Simulation summary

bixbyite In2O3 (space group Ia-3), Al on In's site next to W on In's site, charge +3, C1 symmetry, local vibrational mode: the only one found about its light atoms, mainly a stretch of O-Al
functional: HSE06 at r2SCAN's lattice
remark: its lab check passed, but had no case like this
harmonic wavenumber: 666 cm-1

Ge(110), H-capped at every top Ge atom, with Cl in place of 6.6 H per nm², removal of one surface atom as GeCl2(g), in-plane supercell area: 1.36 nm2
functional: rev-vdW-DF2//r2SCAN+rVV10
remark: not checked against measurements; an upper bound
removal energy (at the easiest site found, with any ligands taken from the surface): 1.72 eV

gas-phase dissociative electron attachment e⁻ + SbCl2(NEtMe) → SbCl2 + NEtMe⁻
functional: B2GP-PLYP-D3(BJ)//ωB97X-D3(BJ)
remark: not checked against measurements
thermochemical threshold energy at 0 K: 1.86 eV

interstitial O in amorphous Ga-Zn oxide (Ga:Zn = 1:1), at a site where it rests at charge 0 as a peroxide ion, with O bonded to Ga at 1.93 Å, Zn at 2.02 Å, and O bonded to Zn at 1.96 Å, Zn at 1.96 Å
functional: HSE06 hybrid DFT
remark: a learned potential made the glass; not checked against measurements, and a related check on crystals missed; a single hole may be bound too weakly; one site in one model; may include the glass's own relaxation
effective correlation energy U: -0.39 eV

ZnO, complex formed by a Li substitutional on Zn and a Zn vacancy defect (LiZn–VZn), charge -1, spin 1, about C1 symmetry, nucleus: Zn with 4 O at 1.93 to 2.01 Å, 3.97 Å from the atom with the most spin
functional: r2SCAN on HSE06 geometries
remark: the isotropic part lacks core polarization
isotropic ⁶⁷Zn hyperfine coupling a: -9.03 MHz
axial ⁶⁷Zn hyperfine coupling b (A∥ = a + 2b): 1.26 MHz

HfZrO4 (space group Pc), complex formed by a C substitutional on O and an Y substitutional on Zr (CO–YZr), polar orthorhombic phase, Hf and Zr in alternate (001) planes, charge +2, spin 1/2, on the O site with 2 Hf and 2 Zr at a mean 2.19 Å, about C1 symmetry, nucleus: Zr with 6 O at 2.06 to 2.19 Å and 1 C at 2.34 Å, 2.34 Å from the atom with the most spin
functional: PBEsol on HSE06 geometries
remark: the isotropic part lacks core polarization
axial ⁹¹Zr hyperfine coupling b (A∥ = a + 2b): -5.15 MHz

amorphous SiO2 with 4.1 OH per nm², band of the bend of OH bonded to Si (the highest in wavenumber of 3 such; one mode per cell) at the reacting site before the step O-H* + SiMe3(OEt) → O-SiMe2(OEt)* + CH4, 1.5 nm² cell
functional: DFT (PBEsol)
remark: not checked against measurements; one small patch, and a learned potential made the glass; rough, from few k-points
infrared intensity (per cell, summed over both in-plane directions): 200 km/mol

gas-phase dissociation Mg(OH)(acac) → Mg(acac) + OH, acac: acetylacetonato
functional: ωB97M-V//ωB97X-D3(BJ)
remark: not checked against measurements
bond dissociation energy at 0 K: 4.97 eV

GaN, complex formed by a B substitutional on Ga and a Be substitutional on Ga (BGa–BeGa), charge 0, spin 1/2, about Cs symmetry, nucleus: Ga with 4 N at 1.94 to 2.00 Å, 2.81 Å from the atom with the most spin
functional: HSE06 hybrid DFT
remark: the isotropic part lacks core polarization
isotropic ⁶⁹Ga hyperfine coupling a: -5.10 MHz
axial ⁶⁹Ga hyperfine coupling b (A∥ = a + 2b): 0.43 MHz

4H-SiC (space group P63mc), Si interstitial (Si_i), 4H polytype, charge +1, spin 1/2, about C1 symmetry, nucleus: Si with 4 C at 1.87 to 1.89 Å, 2.93 Å from the atom with the most spin
functional: DD-PBE0 on HSE06 geometries
remark: this charge is never the stable one; probably depends on the cell's size; sensitive to the k-mesh
net spin on the atom (in its Voronoi cell): 0.028 electrons

an O vacancy with added 2 H near the interface of amorphous Al2O3 on β-Ga2O3(-201), 3.1 Å into the amorphous Al2O3 from interface 1
functional: r2SCAN meta-GGA
remark: one site in one model; a lower structure may be missing; its depth differs with its charge; not checked against measurements
binding energy (positive if bound) relative to 2 free H atoms (charge +2 before and after): 4.91 eV
binding energy (positive if bound) relative to 2 free H atoms (Fermi level at the CBM of β-Ga2O3): 4.91 eV

formation of Al(CH3)2* and H* from AlH(CH3)2* on the Al/Ir-terminated IrAl(110) slab with Cl preadsorbed at an areal density of 7.8 nm⁻², periodic surface cell of 1.02 square nanometres
functional: rev-vdW-DF2
remark: this method missed its lab check on clean surfaces' barriers; the saddle has no imaginary mode on a rigid slab; the layer rearranges into a higher form than its reference, and a lower one may exist; the clean surface was searched harder than the layer; the saddle is mainly another motion than the bond's breaking; it binds differently on the clean surface; the clean surface's value is doubtful
energy of the transition state less that on the clean surface, both relative to the gas: 0.89 eV

near-interface dangling-bond defect on a Si atom bonded to three O atoms, in SiO2 on (001) silicon (model 2), 2.6 Å into the amorphous SiO2 from interface 1, total charge 0, reaction: Si• + HCl → Si-Cl + H
functional: LC-ωPBE
remark: one path at one site in one model; the dangling bond's spin starts on another atom; not checked against measurements
reaction energy from separated reactants to separated products: -0.14 eV

pristine GaAs(110), C atom (bonded to 3 H and N; one of 6 alike) of intact adsorbed SiH(NMe2)3, adsorbed at a surface density of 0.74 × 10¹⁴ per cm²
functional: r2SCAN ΔSCF on r2SCAN+rVV10 geometries
remark: its lab check passed, but had no case like this
core-level C 1s binding energy (from the vacuum level of the adsorbate-free surface, calibrated to one measured line): 291.19 eV

dangling bond of N3≡Ga• type near the SiO2 interface with both polar faces of Al0.25Ga0.75N, 0.6 Å into the Al0.25Ga0.75N from interface 1, the metal face, (0001), of Al0.25Ga0.75N against SiO2, total charge 0, reaction: among the atoms of Ga-H + H2O, a step that breaks Ga-H, Ga-O and O-H and forms Al-O, Ga-O and H-H
functional: RPBE
remark: one path at one site in one model; a more direct path may be much lower; may include a change elsewhere in the stack; not checked against measurements
forward barrier: 1.10 eV
reverse barrier: 0.23 eV

amorphous In-Ga-Zn oxide (In:Ga:Zn = 3:2:1), O atom (bonded to 3 In and 1 Ga; 3.59 Å from the defect) at interstitial H (charge -1; as H on metal; nearest metals In at 1.8 Å, Ga at 2.4 Å, Ga at 2.9 Å, In at 2.9 Å and Zn at 3.0 Å)
functional: HSE06 on r2SCAN geometries
remark: such values missed their lab check; a learned potential made the glass; usually not the lowest form at this charge
quadrupole coupling C_Q of ¹⁷O: 2.80 MHz

amorphous phase of In-Ga-Zn-O with 2:1:2 cation stoichiometry, In atom (with a share of the trapped electrons; neighbours O at 2.05, 2.21 and 2.22 Å; nearest metal Zn at 2.71 Å; 3.73 Å from the defect) at interstitial H (charge -1; as a hydroxyl; nearest metals In at 2.7 Å, Zn at 2.7 Å, Zn at 2.7 Å, Ga at 2.9 Å and Zn at 3.0 Å)
functional: LAK on r2SCAN geometries
remark: such values missed their lab check, which had only other elements; a learned potential made the glass; metals trap two of the electrons, and in HSE06 such forms are almost never as stable as charge +1; includes a lasting rearrangement of the glass
quadrupole coupling C_Q of ¹¹⁵In: -428 MHz
field-gradient asymmetry η: 0.39

BiSbTe3 (space group P2/m), O substitutional on Te (OTe), ordered alloy, Wyckoff 2n, coordinated by 1 Sb and 2 Bi at an average 3.04 Å, chemical potentials set to the elemental phases (all Δμ = 0)
functional: rev-vdW-DF2 with HSE06 band edges
remark: an unsure finite-size correction; a lower state may be missing; not checked against measurements
formation energy with Fermi level in mid gap: -0.84 eV
most stable charge with Fermi level in mid gap: 0.00 e

gaseous SiF4, name: silicon tetrafluoride
functional: binary-encounter-Bethe (BEB) theory on G0W0 levels//ωB97X-D3(BJ)
remark: not checked against measurements
electron-impact ionization rate coefficient (Maxwellian electrons, kT = 2 eV): 6.8e-18 m³/s
electron-impact ionization rate coefficient (Maxwellian electrons, kT = 3 eV): 1.6e-16 m³/s
electron-impact ionization rate coefficient (Maxwellian electrons, kT = 5 eV): 2.4e-15 m³/s
electron-impact ionization rate coefficient (Maxwellian electrons, kT = 10 eV): 2.3e-14 m³/s

amorphous MgSiO3 network, reaction Mg-O + H2 → Mg-H + H-O of one molecule with one Mg-O bond, one typical site: 2.21 Å bond, attacked Mg with 5 O neighbors, leaving O with 2 Si and 1 Mg neighbors, angles to the bond 90° and 120°
functional: transition-state theory on r2SCAN+rVV10
remark: not checked against measurements; a learned potential made the glass; other bonds change too; the highest of 2 saddles; no tunnelling or back reaction
log10 of the prefactor in s⁻¹ (including the zero-point term, 25 °C): 10.5
log10 of the prefactor in s⁻¹ (including the zero-point term, 400 °C): 10.9
log10 of the prefactor in s⁻¹ (including the zero-point term, 900 °C): 11.0

HCOOH* → HCO* + OH* on the Rh(211) surface with 1.7 (EtCp) nm⁻² preadsorbed, periodic surface cell of 1.78 square nanometres
functional: RPBE//rev-vdW-DF2
remark: any barrier to entering the layer is left out
energy of the transition state relative to the gas-phase reactant: 0.51 eV

amorphous phase of In-Ga-Zn-O with 1:2:1 cation stoichiometry, O atom (bonded to 2 Ga and 1 Zn; 3.14 Å from the defect) at interstitial H (charge -1; as a hydroxyl; nearest metals Ga at 2.5 Å, In at 2.7 Å, In at 3.0 Å, Ga at 3.1 Å and Zn at 3.1 Å)
functional: HSE06 on r2SCAN geometries
remark: such values missed their lab check; a learned potential made the glass; it may ionize in a larger cell; metals trap two of the electrons, and in HSE06 such forms are almost never as stable as charge +1
quadrupole coupling C_Q of ¹⁷O: 5.27 MHz

arsenic on the gallium site near the Al2O3/arsenic-terminated GaAs(001) interface, in GaAs, 8.1 Å off interface 2, lower face (001) of GaAs terminated by As against Al2O3, bonded to 4 As
functional: HSE06 hybrid DFT
remark: one site in one model; this method missed its lab check
isotropic As-75 hyperfine coupling of the atom with the most spin (charge state +1): 325.4 MHz

Co (space group P63/mmc), (30-31) surface, unreconstructed stepped surface, (10-10) terraces with closely spaced top two planes, edge termination second lowest in PBEsol energy, with 6-fold coordinated Co as its least coordinated atom
functional: r2SCAN+rVV10 on rescaled PBEsol geometries
remark: not checked against measurements
work function: 4.51 eV
experimental value: Co (phase not stated): work function 5 eV (clean surface in vacuum)

amorphous phase of In-Ga-Zn-O with 10:1:1 cation stoichiometry, O atom (neighbours In at 2.05 Å (which has 3 O), In at 2.08 Å (5 O), In at 2.12 Å (5 O); 2.66 Å from the defect) at an O vacancy holding one H (charge 0; as H on metal; the missing O was bonded to 3 In and 1 Ga; nearest metals Ga at 1.8 Å, In at 2.3 Å, In at 2.5 Å, In at 2.8 Å and In at 3.5 Å)
functional: r2SCAN meta-GGA
remark: not checked against measurements; a learned potential made the glass; it may ionize in a larger cell; this form is never the stable one in HSE06
isotropic ¹⁷O hyperfine coupling: -60.1 MHz
principal ¹⁷O hyperfine value (smallest in size): -45.9 MHz
principal ¹⁷O hyperfine value (middle in size): -46.6 MHz
principal ¹⁷O hyperfine value (largest in size): -88.0 MHz

Pt(111)/m-HfO2(010)/Pt(111) MIM stack, Hf atom (bonded to 7 O at 2.08 to 2.22 Å; 1.9 Å from the defect's centre; 5.1 Å into the monoclinic HfO2(010) from the electrode's outer plane) at an O vacancy (4.1 Å into the monoclinic HfO2(010) from the electrode's outer plane) in a stack
functional: r2SCAN ΔSCF
remark: atoms' shifts narrowly missed their lab check; one small model of the interface; atoms move off their sites; the defect has rebonded away from its first site; the shift's zero is unsure by a few tenths of an eV; the frozen core made Hf's shifts 21% too large in test molecules
core-level Hf 4f binding-energy shift (relative to the mean line 3 to 5.5 Å from the metal in the monoclinic HfO2(010) without the defect): 0.36 eV

Y_Ni in a-Ni50Ta50, site-averaged
functional: r2SCAN meta-GGA
remark: not checked against measurements; a learned potential made the glass; some hops differ from the host atom's; only 1 site gave a value; sites were chosen for an easy hop of the host's atom
binding energy to a neighbouring Ni vacancy (positive if they attract): 0.07 eV

Si(100)-(2×1) with the dangling bond of every dimer atom saturated by one Br, C atom (in C2H6Al; bonded to 3 H and Al; one of 2 alike) of reacted AlMe3 (split into C2H6AlBr (with Br from the slab, with no bond to the surface) and CH3 (on Si)), adsorbed at a surface density of 0.85 × 10¹⁴ per cm²
functional: r2SCAN ΔSCF on r2SCAN+rVV10 geometries
remark: its lab check passed, but had no case like this; other products may be lower
core-level C 1s binding energy (from the vacuum level of the adsorbate-free surface, calibrated to one measured line): 288.66 eV

Ga-on-Si substitution near the Si3N4/polar GaN interfaces, 5.6 Å into amorphous Si3N4 from interface 1 (Ga face, (0001), of GaN), site bonded to 4 N
functional: HSE06 hybrid DFT
remark: one site in one model; a metastable level; includes a wider rearrangement of the stack; involves a charge at which the stack's own anions bond to each other; its depth differs with its charge; this method missed its lab check; includes rebonding
mass-weighted displacement ΔQ between the charge states (+1/0): 24.5 amu^½ Å

initially bare rutile TiO2(110), after replacing 7.8 O per nm² by S, reaction O(surface) + H2S(g) → S(surface) + H2O(g), in-plane supercell area: 1.15 nm2
functional: rev-vdW-DF2//r2SCAN+rVV10
remark: not checked against measurements; sensitive to the slab's thickness
mean reaction energy (from zero up to this coverage): 0.61 eV
mean reaction energy (from 5.2 per nm² up to this coverage): 0.57 eV

reaction MoOCl4(g) + 4/7 (CH3)2NNH2(g) → Mo(s) + 4/7 HCN(g) + 4/7 CO(g) + 2/7 N2(g) + 3/14 O2(g) + 4 HCl(g)
functional: rev-vdW-DF2
remark: this method missed its lab check, putting depositions too far uphill
electronic reaction energy: 3.79 eV
reaction free energy with each gas at 1 bar (200 °C): 0.55 eV
reaction free energy with each gas at 1 bar (300 °C): -0.02 eV
reaction free energy with each gas at 1 bar (400 °C): -0.59 eV

amorphous Ga-Zn-O with Ga:Zn = 5:1, Ga atom (with a share of the trapped electrons; neighbours O at 1.84, 1.94 and 2.00 Å; nearest metal Ga at 2.46 Å; 1.52 Å from the defect) at an O vacancy (charge 0; the missing O was bonded to 3 Ga; nearest metals Ga at 1.5 Å, Ga at 1.6 Å, Ga at 2.1 Å, Ga at 3.6 Å and Ga at 3.7 Å)
functional: r2SCAN meta-GGA
remark: such values missed their lab check; a learned potential made the glass
quadrupole coupling C_Q of ⁷¹Ga: -37.0 MHz
field-gradient asymmetry η: 0.50